According to r2SCAN, potassium nitrite (KNO2) (Cm) has a field gradient Vzz (K) of -0.78 ×10²¹ V/m², a field gradient's asymmetry (K) of 0.47, a quadrupole coupling size (K) of 1.14 MHz, a highest NQR line (K) of 0.591 MHz, a field gradient Vzz (N) of -12.0 ×10²¹ V/m² and a field gradient's asymmetry (N) of 0.34.

At the r2SCAN level, Sc2ZnAl2 (C2/m) shows a net magnetic moment of 0.00 μB/atom.